| Crystal | Symmetry | Method | Volume [Å3/atom] |
|---|---|---|---|
| ZrSSe | #8 | GGA-PBEsol | 23.9 |
| Ga2NP | #8 | GGA-PBEsol | 15.4 |